Calculated properties

According to r2SCAN, an extra Ir atom in hydrogenated amorphous silicon carbonitride (SiCN:H) with 21% H (charge +3, Fermi level at mid-gap, mean over cells' lowest sites) (remark: not checked against measurements; the glass is a bond-switching model; the guest binds to a flaw of the glass in some cells) has a solution energy relative to bulk Ir of 3.52 eV and a solution energy with a gas-phase Ir atom as reference of -3.58 eV.
At the r2SCAN+rVV10 level, the reaction La-O-H* + GaMe3 → La-O-GaMe2* + CH4 (next cycle's ligand exchange; following O-H* + LaCp3 → O-La(C5H5)2* + CpH and then O-La(C5H5)2* + H2O → O-La(C5H5)(OH)* + CpH and then O-La(C5H5)(OH)* + H2O → O-La(OH)2* + CpH; the grafted La is bonded to two O and two OH of the surface) on hydroxylated α-cristobalite SiO₂(101) (single silanols, 4.9 OH/nm²) (cell area 1.63 nm²) (remark: this method missed its lab check on barriers; the starting surface has a lower form) shows an activation energy from the adsorbed state of 1.39 eV, a ΔE‡ relative to separated reactants of -0.02 eV and a transition-state energy relative to the adsorbed products of 1.28 eV.